DFT results

r2SCAN with HSE06 band edges predicts that Ta on Ti's site in tetragonal BaTiO3 (space group P4mm) (with the pure elements as reservoirs) (remark: the perfect host is probably unstable at 0 K; not checked against measurements) has a formation energy with Fermi level in mid gap of -0.88 eV and a most stable charge with Fermi level in mid gap of 1 e. HSE06 predicts that the point defect Zn(i) in alpha-quartz silicon(IV) oxide (space group P3_221) (atoms exchanged with reservoirs of the pure elements) (remark: a lower state may be missing; not checked against measurements) has a formation energy with Fermi level in mid gap of 2.67 eV, a most stable charge with Fermi level in mid gap of 2 e, a formation energy with Fermi level at valence band top (charge +2) of -5.14 eV, a formation energy with Fermi level at valence band top (charge +1) of -0.46 eV, a formation energy with Fermi level at valence band top (charge 0) of 4.31 eV and a formation energy with Fermi level at valence band top (charge -2) of 18.22 eV. rev-vdW-DF2 with HSE06 band edges gives the point defect Bi(B) in hexagonal boron nitride (atoms exchanged with reservoirs of the pure elements) (remark: not converged with the cell's size; not checked against measurements) a formation energy with Fermi level in mid gap of 7.44 eV and a most stable charge with Fermi level in mid gap of 0.00 e. HSE06 predicts that the point defect Sb(W) in 2H-tungsten(IV) selenide (atoms exchanged with reservoirs of the pure elements) (remark: a hybrid suits this metal reservoir poorly; not checked against measurements) has a formation energy with Fermi level in mid gap of 4.62 eV, a most stable charge with Fermi level in mid gap of -1 e, a formation energy with Fermi level at valence band top (charge 0) of 4.84 eV, a formation energy with Fermi level at valence band top (charge -1) of 5.38 eV and a formation energy with Fermi level at valence band top (charge -2) of 6.81 eV. r2SCAN with HSE06 band edges predicts that the point defect S(As) in CuAu-ordered Ga0.5Al0.5As (space group P-4m2) (ordered alloy, chemical potentials referenced to the elemental phases) (remark: not checked against measurements) has a formation energy with Fermi level in mid gap of -0.35 eV and a most stable charge with Fermi level in mid gap of 1 e. r2SCAN with HSE06 band edges predicts that Co on B's site in cubic BAs (space group F-43m) (with the pure elements as reservoirs) (remark: not checked against measurements) has a formation energy with Fermi level in mid gap of 1.93 eV and a most stable charge with Fermi level in mid gap of -1 e. r2SCAN with HSE06 band edges predicts that Al on Li's site in ferroelectric LiNbO3 (space group R3c) (with the pure elements as reservoirs) (remark: not checked against measurements) has a formation energy with Fermi level in mid gap of -3.49 eV and a most stable charge with Fermi level in mid gap of 2 e. r2SCAN with HSE06 band edges predicts that the point defect C(i) in B-ditantalum pentoxide (atoms exchanged with reservoirs of the pure elements) (remark: a lower state may be missing; not checked against measurements) has a formation energy with Fermi level in mid gap of 0.56 eV and a most stable charge with Fermi level in mid gap of 4 e.